* Sc2Zn2Al (space group P4/mbm), (100) surface, 13.4 Å film: DFT-r2SCAN vacuum work function 3.25 eV
* ordered Hf₀.₅Ti₀.₅N (001) (space group I4₁/amd, No. 141), 4.4 Å slab: DFT (LDA) vacuum work function 2.35 eV
* FePd₂Au (110) (space group P4/mmm, No. 123), 5.9 Å slab: rMS-RPBEl vacuum work function 4.71 eV
* La2IrAg (space group R-3m), (11-20) surface, 12.6 Å film: DFT-PBEsol vacuum work function 3.23 eV
* Co₂Al₅ (112̄0) (space group R3̄m, No. 166), 4.1 Å slab: DFT-PBEsol vacuum work function 4.09 eV
* MgYNi2Si2 (space group P-3m1), (11-20) surface, 4.0 Å film: DFT-PBEsol vacuum work function 4.00 eV
* HfTi₅In₆ (001) (space group Immm, No. 71), 12.6 Å slab: r2SCAN+SOC vacuum work function 4.16 eV
* WMo₈ (101) (space group I4/mmm, No. 139), 8.9 Å slab: r2SCAN+SOC vacuum work function 3.84 eV
* Ru5GeSi4 (space group P4/mmm), (110) surface, 6.2 Å film: N12 vacuum work function 4.58 eV
* WRh₈ (100) (space group I4/mmm, No. 139), 8.1 Å slab: rev-vdW-DF2 vacuum work function 4.37 eV
* Ta₄W₃ (010) (space group Cm, No. 8), 4.8 Å slab: DFT-PBEsol vacuum work function 3.76 eV
* kotulskite (palladium monotelluride) (space group P6₃/mmc, No. 194), (101̄0) surface plane, 3.6 Å slab: HSE03 vacuum work function 4.89 eV